First-principles data

Task: estimate the DFT-PBE result for a (111)-oriented Cs₂IrCl₆ surface (space group Fm-3m) (11.7 Å film) (remark: doubtful: it includes the strain energy of another functional's geometry).
Answer: surface energy 0.08 J/m2

Q: What does SevenNet-l3i5 (machine-learned potential) give for a (11-20)-oriented HfTaO₄ surface (space group R-3m) (5.3 Å film)?
A: The surface energy is 1.25 J/m2.